When tetragonal WNiSi2 in #123 is calculated with MACE-MPA-0 (machine-learned potential), the elastic stiffness coefficient c44 is 52.76 GPa, the Poisson's ratio (Voigt–Reuss–Hill average) is 0.389, the longitudinal sound velocity vl (polycrystalline) is 5.848 km/s, the aggregate shear-wave velocity VS is 2.495 km/s and the ΘD (elastic) is 359.3 K.

When cubic TiRuTe in #216 (on the lattice of TiFeTe) is calculated with r2SCAN, the CBM effective mass is 0.56 m₀.